Simulation summary

1. Fe<sub>2</sub>Co<sub>5</sub>Ni<sub>3</sub> (space group P3m1): DFT-PBEsol lattice constant a 2.451 Å, lattice constant c 20.09 Å
2. UOs<sub>2</sub> (space group P6<sub>3</sub>/mmc), U-site La, with 25% lanthanum: DFT-PBEsol lattice constant a 5.377 Å, lattice constant c 8.341 Å, mean distance from the doped site to its nearest neighbour 2.912 Å, change in volume per atom 2.091 %
3. Ti<sub>16</sub>Al<sub>15</sub>Ge (space group I4/mmm): DFT (r2SCAN) lattice constant a 11.23 Å, lattice constant c 8.108 Å
4. FePt<sub>2</sub>Ni (space group P4/mmm): DFT (r2SCAN) lattice constant a 3.857 Å, lattice constant c 3.638 Å [lab value: a = 3.871, c = 3.635 Å (ferronickelplatinum)]